In2GaAlSe6 in R3
functional: PBEsol
calculated density: 5.772 g/cm³
mean nearest-neighbour distance: 2.558 Å
lattice constant a: 6.678 Å
cell length c: 17.88 Å
⟨d⟩ from the Se site to its 4 NNs: 2.673 Å

HfTa<sub>3</sub>Al<sub>2</sub>C<sub>2</sub> in P3m1, no. 156
functional: MACE-MPA-0 (machine-learned potential)
remark: without LO-TO splitting
highest-frequency Γ mode without LO–TO splitting: 554 1/cm

Mo in Fm-3m
functional: PET-OMat-S (machine-learned potential)
energy relative to bcc: 402.4 meV/atom

ordered Si<sub>0.5</sub>Ge<sub>0.5</sub> in I-4m2, no. 119
functional: MACE-MPA-0 (machine-learned potential)
minimum optical phonon frequency ω<sub>min</sub> at the Γ point (imaginary modes negative): 93.15 1/cm